Calculated properties

Formula, Space group, Method, Average Lu-site bond length (6 nearest neighbors) [Å]
Lu6P2SbAs3, Cm, DFT (r2SCAN), 2.846
La₅LuSb₆, C2/m, DFT (r2SCAN), 3.149
Lu2ZrTaN4, P2/m, DFT (r2SCAN), 2.341
LuInCu₂Te₄, P2/m, DFT (r2SCAN), 3.039
Rb₂LaLuTe₄, P2/m, DFT (r2SCAN), 3.095